Simulation summary

Task: estimate the r²SCAN result for ordered Hf0.5Ti0.5As0.5P0.5 (P6_3mc).
Answer: average DOS within approximately ±0.4 eV of the Fermi level 0.341 states/eV per atom

Task: estimate the HSE12 result for Fe substituting for Cu (site 1 of 2) in Cu3Si (Pmmn) (1 in 24).
Answer: average DOS within approximately ±0.4 eV of the Fermi level 0.202 states/eV per atom, near-EF spin polarization -0.40 %, total magnetic moment per cell 2.808 μ_B and maximum site-projected spin moment 2.921 μ_B

Task: estimate the HSE result for a neutral Y vacancy in YNiSi (I41md) (30-atom cell).
Answer: average DOS within approximately ±0.4 eV of the Fermi level 0.519 states/eV per atom

Task: estimate the vdW-DF-cx result for a neutral Au antisite on the La site (AuLa) in Au1 Cu1 Ge2 La1 (I-4m2) (supercell of 25 atoms).
Answer: average DOS within approximately ±0.4 eV of the Fermi level 0.323 states/eV per atom

Q: What does OFR2 give for Ta-site Sb (SbTa) in C5 Nb1 Si3 Ta1 (P3m1) (site fraction 1/4)?
A: The average DOS within approximately ±0.4 eV of the Fermi level is 0.310 states/eV per atom.

Q: What does TM give for Hf-site Zr (ZrHf) (9-fold site) in Ge3 Hf3 Ni2 (Cmcm) (Zr doping level: 16.7%)?
A: The average DOS within approximately ±0.4 eV of the Fermi level is 0.544 states/eV per atom.

Q: What does DFT-LDA give for C40 tantalum digermanide (P6_422)?
A: The average DOS within approximately ±0.4 eV of the Fermi level is 0.317 states/eV per atom.

Task: estimate the mBEEF result for Ga6 Nd1 (P4/nbm).
Answer: average DOS within approximately ±0.4 eV of the Fermi level 0.428 states/eV per atom, near-EF spin polarization 35.28 % and maximum site-projected spin moment 3.039 μ_B

Q: What does HISS give for a neutral C interstitial in NbIr2Rh (P4/mmm) (32-atom cell)?
A: The average DOS within approximately ±0.4 eV of the Fermi level is 0.310 states/eV per atom.

Q: What does GGA-PBEsol give for Pd1 Si2 Zr2 (Immm)?
A: The average DOS within approximately ±0.4 eV of the Fermi level is 0.599 states/eV per atom.

Task: estimate the HSE result for a neutral Si-site vacancy (VSi) (9-fold site) in Mo1 Si2 Zr3 (Pmc2_1) (supercell of 24 atoms).
Answer: average DOS within approximately ±0.4 eV of the Fermi level 0.610 states/eV per atom

Task: estimate the r²SCAN result for a neutral Sn-site vacancy (VSn) (next to 3 In, 4 Ni and 2 Rh) in In3 Ni5 Rh1 Sn3 (Pmm2) (supercell of 24 atoms).
Answer: average DOS within approximately ±0.4 eV of the Fermi level 0.502 states/eV per atom

Task: estimate the r²SCAN result for P-site Se (SeP) (next to 3 Pd) in La2 P2 Pd1 Pt1 (P-6m2) (site fraction 1/8).
Answer: average DOS within approximately ±0.4 eV of the Fermi level 0.431 states/eV per atom

Q: What does GGA-PBEsol give for Ru-site Mn (MnRu) in Rh1 Ru3 (P6_3/mmc) (site fraction 1/18)?
A: The average DOS within approximately ±0.4 eV of the Fermi level is 0.912 states/eV per atom, the near-EF spin polarization is 2.91 %, the total magnetic moment per cell is 1.231 μ_B and the maximum site-projected spin moment is 1.727 μ_B.

Task: estimate the HSE result for Cd substituting for In (next to 2 Hg and 4 Te) in In2HgTe2 (P-1) (1 in 12).
Answer: average DOS within approximately ±0.4 eV of the Fermi level 0.297 states/eV per atom

Task: estimate the LDA+SOC result for Pb1 Ru1 Sn1 (Ima2).
Answer: average DOS within approximately ±0.4 eV of the Fermi level 0.731 states/eV per atom

Q: What does GGA-PBEsol give for W-site Ag (AgW) in MnP-type tungsten phosphide (site fraction 1/16)?
A: The average DOS within approximately ±0.4 eV of the Fermi level is 0.470 states/eV per atom.

Q: What does GGA-PBEsol give for a neutral Rh-on-Co antisite in RhCoZnGa (F-43m) (32-atom cell)?
A: The average DOS within approximately ±0.4 eV of the Fermi level is 0.563 states/eV per atom.

Q: What does r²SCAN give for Pd-site Pt (PtPd) (next to 2 Co, 5 Ni and 5 Pd) in Co2 Ni3 Pd3 (Cm) (site fraction 1/9)?
A: The average DOS within approximately ±0.4 eV of the Fermi level is 0.986 states/eV per atom, the near-EF spin polarization is -70.85 %, the total magnetic moment per cell is 21.86 μ_B and the maximum site-projected spin moment is 2.161 μ_B.

Task: estimate the HSE12s result for Ga substituting for Zn in MgNi4Zn (F-43m) (1 in 4).
Answer: average DOS within approximately ±0.4 eV of the Fermi level 0.571 states/eV per atom

Task: estimate the HSE result for a neutral Sn antisite on the Ge site (SnGe) (site 7 of 9) in ordered Sn0.3125Ge0.5625Si0.125 (Cm) (supercell of 48 atoms).
Answer: average DOS within approximately ±0.4 eV of the Fermi level 0.049 states/eV per atom

Task: estimate the MVS result for Rh-site Pb (PbRh) in L12 TaRh3 (site fraction 1/24).
Answer: average DOS within approximately ±0.4 eV of the Fermi level 0.601 states/eV per atom

Task: estimate the r²SCAN+SOC result for Ca1 Cu2 Ge2 Sc1 (P-3m1).
Answer: average DOS within approximately ±0.4 eV of the Fermi level 0.345 states/eV per atom

Q: What does GGA-PBEsol give for a neutral Sn antisite on the Rh site (SnRh) (site 2 of 3) in Bi1 Rh4 Sn3 Sr2 (P-4m2) (supercell of 30 atoms)?
A: The average DOS within approximately ±0.4 eV of the Fermi level is 0.575 states/eV per atom.